Simulation summary

* Ca2W2N5 (#12), +1.5% shear strain between [010] and [001]: PET-OMAD-S (machine-learned potential) energy relative to the unstrained cell 0.664 meV/atom, shear stress 0.953 GPa
* HfRh5 (Cmmm), -1.5% biaxial strain in the (100) plane: r2SCAN (remark: doubtful) energy relative to the unstrained cell 8.129 meV/atom
* GeSiO4 (#109), -3% biaxial strain in the (001) plane: BEEF-vdW energy relative to the unstrained cell 21.73 meV/atom, mean in-plane stress, positive in tension -13.56 GPa
* MgPd5Al4 (#123), -3% biaxial strain in the (100) plane: PBEsol (remark: doubtful) energy relative to the unstrained cell 10.94 meV/atom
* laitakarite (Bi4Se3) (#166), -1.2% uniaxial strain along [11-20]: r²SCAN+D3(BJ)-ATM energy relative to the unstrained cell 0.748 meV/atom, uniaxial stress, positive in tension -0.597 GPa
* Ba2GaNbO6 (P4/mmm), -2.4% uniaxial strain along [100], other dimensions held: r²SCAN+D3(BJ)-ATM energy relative to the unstrained cell 8.218 meV/atom, uniaxial stress, positive in tension -8.660 GPa
* AgAuGa2Se4 (I-4), +2.25% uniaxial strain along [100]: PBEsol energy relative to the unstrained cell 1.342 meV/atom, uniaxial stress, positive in tension 0.811 GPa
* CaMg2Ir (#63), -1% biaxial strain in the (001) plane: PET-OMAD-S (machine-learned potential) energy relative to the unstrained cell 1.318 meV/atom, mean in-plane stress, positive in tension -0.979 GPa
* KAg3CdC6N6 (#149), +1.5% biaxial strain in the (0001) plane, other dimensions held: MACE-MPA-0 (machine-learned potential) (remark: doubtful: it relaxed to a cell whose proportions differ from the given one's by over 8%) energy relative to the unstrained cell 1.212 meV/atom, mean in-plane stress, positive in tension 0.577 GPa
* B19 TiPt, +2% biaxial strain in the (100) plane, other dimensions held: MEAM (force field) energy relative to the unstrained cell 17.34 meV/atom, mean in-plane stress, positive in tension 8.301 GPa
* Ta7Co6 (#166), +3% uniaxial strain along [0001], other dimensions held: r2SCAN (remark: doubtful) energy relative to the unstrained cell 15.80 meV/atom
* Sc2CI2 (#164), -1% biaxial strain in the (0001) plane: PET-OMat-S+D3(BJ) (machine-learned potential) energy relative to the unstrained cell 2.539 meV/atom, mean in-plane stress, positive in tension -1.835 GPa
* Rb2K2CdBi2 (#166), +2% biaxial strain in the (10-10) plane: r2SCAN energy relative to the unstrained cell 2.820 meV/atom, mean in-plane stress, positive in tension 0.481 GPa
* Mn2CoSi3 (#65), +4.5% uniaxial strain along [100], other dimensions held: r2SCAN (remark: doubtful) energy relative to the unstrained cell 23.93 meV/atom
* TiMoTaC3 (P3m1), -2% uniaxial strain along [0001]: MACE-MPA-0 (machine-learned potential) energy relative to the unstrained cell 5.713 meV/atom, uniaxial stress, positive in tension -8.599 GPa
* CdSe (P42/mnm), +1.5% biaxial strain in the (100) plane: r2SCAN energy relative to the unstrained cell 0.606 meV/atom, mean in-plane stress, positive in tension 0.601 GPa
* TiPt7 (#139), +1% biaxial strain in the (001) plane: PET-OMat-S (machine-learned potential) energy relative to the unstrained cell 2.120 meV/atom, mean in-plane stress, positive in tension 2.171 GPa
* rocksalt stannous telluride, +0.5% uniaxial strain along [111]: LDA energy relative to the unstrained cell 0.116 meV/atom, uniaxial stress, positive in tension 0.210 GPa
* BaTl2Se2O8 (#166), +5.4% shear strain between [0001] and [11-20]: r2SCAN energy relative to the unstrained cell 2.198 meV/atom, shear stress 0.751 GPa
* ZnAl2SnN4 (#6), +2% biaxial strain in the (001) plane, other dimensions held: LDA energy relative to the unstrained cell 12.19 meV/atom, mean in-plane stress, positive in tension 8.000 GPa
* Mg8SeTe7 (#42), -0.75% biaxial strain in the (100) plane: PET-OMat-S (machine-learned potential) energy relative to the unstrained cell 0.657 meV/atom, mean in-plane stress, positive in tension -0.420 GPa
* AISe (AgInSe2) (#84), +0.5% uniaxial strain along [100]: r2SCAN energy relative to the unstrained cell 0.015 meV/atom, uniaxial stress, positive in tension 0.046 GPa
* CdZn2SeTe2 (#156), +1.5% uniaxial strain along [11-20], other dimensions held: PBEsol energy relative to the unstrained cell 1.349 meV/atom, uniaxial stress, positive in tension 1.139 GPa
* In5AlAs4Sb2 (#25), +1.8% shear strain between [010] and [100]: TM energy relative to the unstrained cell 0.461 meV/atom, shear stress 0.283 GPa